Calculated properties

## C2H2 adsorbed on TiN(111), with a full layer of NH in the places of the next N, coverage 1.08 per nm², intact
rev-vdW-DF2 results
remark: an idealized termination
closest bonding distance of adsorbate C to surface N: 1.40 Å